Simulation summary

Compound; Symmetry; Theory; E_f [eV atom⁻¹]
Sr5CaIr4O18; P1; r2SCAN meta-GGA; -1.9